First-principles data

- (101̄0)-oriented LiCu₂Sn surface (P6₃/mmc, No. 194), film thickness 7.3 Å: DFT (LDA) mean density of states in a window of roughly ±0.2 eV centred on E_F 0.440 states/eV per atom
- L12 Ni3Fe (Pm-3m), (111) surface, 6.1 Å film: DFT-PBE mean density of states in a window of roughly ±0.2 eV centred on E_F 0.918 states/eV per atom, spin polarisation in the vicinity of the Fermi level -71.14 %, maximum site-projected spin moment 3.015 μ_B